Simulation summary

BLYP gives a (10-11)-oriented surface of trigonal Mg2Pd2Sc [P-3m1] (12.7 Å thick) a WF of 3.3 eV. HISS predicts that a film with its surfaces parallel to the (0001) planes of Co5Ru2 (film thickness ~14 Å, {111}-oriented with respect to the parent cubic axes, Ir in place of the outermost Ru) (remark: doubtful) has a WF of 5.5 eV. HSE gives a (11-20)-oriented surface of rhombohedral AlNZr2 [R-3m] (8.0 Å thick) a WF of 3.2 eV. HSE gives a (110)-oriented surface of tetragonal CaMg2Y3 [P4/mmm] (10.6 Å thick) a WF of 3.3 eV. GGA-PBEsol gives a (110)-oriented surface of orthorhombic Hf3OZn [Cmcm] (6.4 Å thick) a WF of 3.6 eV. GGA-PBEsol gives a (100)-oriented surface of orthorhombic IrSiZr [Pnma] (13.0 Å thick) a WF of 4.8 eV. r²SCAN gives a (11-20)-oriented surface of trigonal GaSc3Zn2 [P-3m1] (9.3 Å thick) a WF of 3.9 eV. HSE predicts that a neutral vacancy on the Se sublattice (next to 1 Sn and 2 Ta) in a sheet of Se6Sn2Ta (periodic cell with 27 atoms) has a WF of 5.0 eV. HSEsol gives a (001)-oriented surface of orthorhombic NbPRu [Pnma] (3.6 Å thick) a WF of 4.2 eV. vdW-DF3-opt2 gives the (100) surface of SrNiAgGe [P4/nmm] (7.9 Å film) a WF of 3.2 eV. GGA-PBEsol gives a (100)-oriented surface of tetragonal LaNRhSi [P4/nmm] (4.0 Å thick) a WF of 3.2 eV. r²SCAN predicts that Cl at the Te position (next to 2 V and 1 Zr) in a sheet of S4Te2VZr2 (substituted fraction x = 1/6) (remark: doubtful) has a WF of 5.7 eV.